Calculated properties

[HSE06 ΔSCF on r2SCAN+rVV10 geometries] surface-fluorinated (-111)-oriented monoclinic HfO2 (fluorine areal density 18.3 nm⁻²), surface Hf atom (bonded to 5 F and 4 O; 2.1 Å below the surface's top heavy atom; one of 3 alike) (remark: its lab check passed, but had no case like this; the surface is metastable, as it has a lower form; less sure for a transition metal in a compound): ΔEB(Hf 4f7/2) relative to the substrate line = 1.40 eV